Computed values

With HSE06-D3(BJ)//r2SCAN+rVV10, we obtain for RuO4 adsorbed on a full inhibitor layer of pivalic acid (bound by tBuCOOH + OH* → C5H9O2* + H2O; 2.8 per nm²), less one molecule per cell, on amorphous SiO₂ surface with an OH density of 4.1 nm⁻² (lateral cell area: 1.45 nm²) (remark: not checked against measurements; one patch of a glass that a learned potential made; the slab has a lower form) a molecular ΔE_ads (negative for binding) of -0.60 eV.
With ωB97M-V//r2SCAN+rVV10, we obtain for butyl(dimethylamino)dimethylsilane adsorbed on a-Si₃N₄ with 4.3 NH₂/nm² and 4.3 NH/nm² (lateral cell area: 2.33 nm²) (remark: not checked against measurements; one patch of a glass that a learned potential made; the slab has a lower form) a molecular ΔE_ads (negative for binding) of -0.97 eV.
With r2SCAN+rVV10, we obtain for tetrakis(dimethylamido)hafnium adsorbed on a full inhibitor layer of methanethiol (bound by MeSH → CH3S* + ½ H2; 6.1 per nm²), less one molecule per cell, on bare Cu(111) surface (lateral cell area: 1.48 nm²) (remark: not checked against measurements; the inhibitors move aside, over an unknown barrier) a molecular ΔE_ads (negative for binding) of -0.79 eV.
With r2SCAN+rVV10, we obtain for H2 adsorbed on a full inhibitor layer of acetic acid (bound by AcOH + OH* → C2H3O2* + H2O; 5.4 per nm²) on amorphous Al2O3 with 7.2 OH per nm² (1.11 nm² cell) (remark: this method missed its lab check on layers' densities and losses; one patch of a glass that a learned potential made; the reference surface relaxed to a lower form; the slab has a lower form) a molecular ΔE_ads (negative for binding) of -0.09 eV.
With rev-vdW-DF2//r2SCAN+rVV10, we obtain for (cyclopentadienyl)tris(dimethylamido)hafnium adsorbed on a full inhibitor layer of butyl(dimethylamino)dimethylsilane (bound by SiMe2(nBu)(NMe2) + H* → SiC6H15* + C2H7N; 2.5 per nm²) on amorphous HfO2 with 6.7 OH per nm² (1.19 nm² cell) (remark: not checked against measurements; one patch of a glass that a learned potential made) a molecular ΔE_ads (negative for binding) of -0.70 eV.
Calculations on tricarbonyl(trimethylenemethane)ruthenium adsorbed on a full inhibitor layer of trimethoxy(propyl)silane (bound by Si(nPr)(OMe)3 + H* → SiC5H13O2* + CH4O; 1.6 per nm²) on amorphous Ta₂O₅ surface with an OH density of 4.7 nm⁻² (lateral cell area: 1.27 nm²) with HSE06-D3(BJ)//r2SCAN+rVV10 (remark: not checked against measurements; one patch of a glass that a learned potential made; the slab has a lower form) yield a molecular ΔE_ads (negative for binding) of -0.74 eV.
Calculations on MoO2Cl2 adsorbed on a full inhibitor layer of 1-hexyne (bound by BuCCH → C6H9* + ½ H2; 5.6 per nm²) on bare TiN(100) slab (lateral cell area: 1.78 nm²) with r2SCAN+rVV10 (remark: not checked against measurements) yield a molecular ΔE_ads (negative for binding) of -0.52 eV.
With rev-vdW-DF2//r2SCAN+rVV10, we obtain for H2 adsorbed on Cu2O(100) with 5.6 bridging OH per nm² (a model of copper's native oxide), carrying the product of Ru(tmm)(CO)3 → Ru(tmm)(CO)2* + CO (lateral cell area: 1.43 nm²) (remark: not checked against measurements; the precursor's own reaction is doubtful) a molecular ΔE_ads (negative for binding) of -0.08 eV.